Compound & Symmetry & Case & Method & Result \\
\hline
InSb$_2$Te$_4$(10$\bar{1}$7) slab & R$\bar{3}$m, no. 166 & top layer Te, then SbTe & r2SCAN+rVV10 & out-of-plane displacement of outer tellurium atoms (positive away from the slab centre) 0.00 Å \\
LuTiSi(101) slab & P4/nmm, no. 129 & top layer a half-occupied layer of Si, then Ti & r2SCAN & out-of-plane displacement of outer silicon atoms (positive away from the slab centre) -0.15 Å \\
silver bismuth sulphide(0001) slab & R$\bar{3}$m, no. 166 & top layer a half-occupied layer of Ag, then S & r2SCAN & out-of-plane displacement of outer silver atoms (positive away from the slab centre) -0.65 Å \\
cubic Laves phase TmAl$_2$(100) slab & - & top layer a half-occupied layer of Al, then Tm & r2SCAN & out-of-plane displacement of outer aluminum atoms (positive away from the slab centre) -0.09 Å \\
Zr$_5$TaN$_6$(001) slab & C2/m, no. 12 & top layer a half-occupied layer of Zr, then 3 N & r2SCAN & out-of-plane displacement of outer zirconium atoms (positive away from the slab centre) -0.21 Å \\
Ca$_3$PtZn$_3$(20$\bar{1}$) slab & C2/m, no. 12 & top layer Ca, then Ca, Ca and Zn & r2SCAN & out-of-plane displacement of outer calcium atoms (positive away from the slab centre) -0.17 Å \\
ordered Ta$_{0.375}$Nb$_{0.625}$(100) slab & P4/mmm, no. 123 & top layer a half-occupied layer of Ta$_2$Nb$_2$, then TaNb$_3$ & r2SCAN & out-of-plane displacement of outer tantalum atoms (positive away from the slab centre) -0.31 Å; out-of-plane displacement of outer niobium atoms (positive away from the slab centre) -0.25 Å \\
α-barium metaborate(10$\bar{1}$10) slab & - & top layer O, then BO & r2SCAN & out-of-plane displacement of outer oxygen atoms (positive away from the slab centre) -0.76 Å \\
ordered Hf$_{0.2}$Zr$_{0.8}$N(100) slab & I4/m, no. 87 & top layer ZrN, then ZrN and HfN & r2SCAN & out-of-plane displacement of outer zirconium atoms (positive away from the slab centre) -0.14 Å; out-of-plane displacement of outer nitrogen atoms (positive away from the slab centre) -0.06 Å \\
Sc$_2$Zr$_2$O$_7$(001) slab & C2/m, no. 12 & top layer a half-occupied layer of Sc, then 2 O & r2SCAN & out-of-plane displacement of outer scandium atoms (positive away from the slab centre) -1.16 Å \\
SrCa$_2$Ag$_2$Al$_7$(0001) slab & R$\bar{3}$m, no. 166 & top layer a half-occupied layer of Al, then Ca & r2SCAN & out-of-plane displacement of outer aluminum atoms (positive away from the slab centre) -0.16 Å \\
V$_4$MoSb$_4$(210) slab & I4/m, no. 87 & top layer VSb (out of V$_4$MoSb$_2$), then Sb, V$_3$MoSb (out of V$_4$MoSb$_2$) and Sb & r2SCAN & out-of-plane displacement of outer vanadium atoms (positive away from the slab centre) -0.19 Å; out-of-plane displacement of outer antimony atoms (positive away from the slab centre) -0.02 Å \\